Calculated properties

According to r²SCAN, grain boundary diffusion of Ag in bcc Mo along the Σ5(310)[001] symmetric tilt boundary (remark: this method missed its lab check) has an E_seg relative to the most stable bulk Mo site (negative = bound) of -0.73 eV.
At the PBEsol level, H diffusion along the coincidence interface of Mo(110) with N-terminated wurtzite AlN(000-1) (matched at 6:5 surface cells, rotated by 19.5°, AlN strained by 1.4% and -0.6%) (remark: the same calculation in r2SCAN missed its lab check; an idealized interface) shows an E_seg relative to the most stable bulk Mo site (negative = bound) of -0.54 eV.